Simulation summary

* AgZn2AlS4 in I-42m, start: r²SCAN, carriers: electrons: G0W0@r2SCAN minimum eigenvalue of the G0W0 electron effective mass tensor 0.21 m₀, largest principal electron effective mass (G₀W₀) 0.22 m₀, assured electron density-of-states effective mass (G0W0) 0.21 m₀, Nv*K* (electrons, G_0W_0) 1, assured n-type complexity factor calculated with G0W0 1